First-principles data

Q: What does transition-state theory on r2SCAN+rVV10 give for one He atom in amorphous SiOₓ with x = 1.75 (modelled as Si40O70) (remark: not checked against measurements; the glass is a bond-switching model; uncertain by an order of magnitude or more; a real film may be far more permeable)?
A: The decadic logarithm of the gas permeability coefficient in mol/(m s Pa), low-concentration limit, 25 °C, median of 5 model cells is -17.4, the decadic logarithm of the gas permeability coefficient in mol/(m s Pa), low-concentration limit, 200 °C, median of 5 model cells is -15.9, the decadic logarithm of the gas permeability coefficient in mol/(m s Pa), low-concentration limit, 400 °C, median of 5 model cells is -15.1 and the decadic logarithm of the gas permeability coefficient in mol/(m s Pa), low-concentration limit, 900 °C, median of 5 model cells is -14.2.

Task: estimate the transition-state theory on r2SCAN on r2SCAN+rVV10 geometries result for one N2 molecule in As2Se3 (amorphous) (remark: not checked against measurements; a learned potential made the glass; uncertain by an order of magnitude or more; a real film may be far more permeable; in some cells one of the path's saddles is unconfirmed, so the barrier may be too low, or a lower path may be missing, or the top is approximate, as no saddle converged, or what the saddle joins is unconfirmed, or the barrier is only a lower bound for its path).
Answer: decadic logarithm of the gas permeability coefficient in mol/(m s Pa), low-concentration limit, 25 °C, median of 5 model cells -35.7, decadic logarithm of the gas permeability coefficient in mol/(m s Pa), low-concentration limit, 200 °C, median of 5 model cells -27.8 and decadic logarithm of the gas permeability coefficient in mol/(m s Pa), low-concentration limit, 400 °C, median of 5 model cells -23.8

Task: estimate the transition-state theory on r2SCAN+rVV10 result for one H2 molecule in MgAl2O4 (amorphous) (remark: not checked against measurements; a learned potential made the glass; uncertain by an order of magnitude or more; a real film may be far more permeable; in some cells a lower path may be missing).
Answer: decadic logarithm of the gas permeability coefficient in mol/(m s Pa), low-concentration limit, 25 °C, median of 5 model cells -46.7, decadic logarithm of the gas permeability coefficient in mol/(m s Pa), low-concentration limit, 200 °C, median of 5 model cells -34.5 and decadic logarithm of the gas permeability coefficient in mol/(m s Pa), low-concentration limit, 400 °C, median of 5 model cells -28.2

Task: estimate the transition-state theory on r2SCAN+rVV10 result for one CO2 molecule in TiSi2O6 (amorphous) (at one cell's bottleneck, in a ring of 3 Ti, 5 Si and 8 O atoms, centred 2.22 Å from the nearest atom of the undisturbed glass, closest contact O to O 2.50 Å) (remark: not checked against measurements; a learned potential made the glass; bonds of the glass change; may hold only below about 10^3 Pa; for the intact gas, which may also react with the glass; counted from a lower form of the glass; uncertain by an order of magnitude or more; a real film may be far more permeable).
Answer: log₁₀[P/(mol m⁻¹ s⁻¹ Pa⁻¹)] (that cell, dilute gas, 25 °C) -35.3

Q: What does transition-state theory on r2SCAN+rVV10 give for one Cl2 molecule in amorphous SiO2 of ordinary density, built by bond switching (at one cell's bottleneck, in a ring of 8 Si and 8 O atoms, centred 2.34 Å from the nearest atom of the undisturbed glass, closest contact Cl to O 2.75 Å) (remark: not checked against measurements; the glass is a bond-switching model; uncertain by an order of magnitude or more; a real film may be far more permeable)?
A: The log₁₀[P/(mol m⁻¹ s⁻¹ Pa⁻¹)] (that cell, dilute gas, 200 °C) is -23.0, the log₁₀[P/(mol m⁻¹ s⁻¹ Pa⁻¹)] (that cell, dilute gas, 400 °C) is -20.8 and the log₁₀[P/(mol m⁻¹ s⁻¹ Pa⁻¹)] (that cell, dilute gas, 900 °C) is -18.5.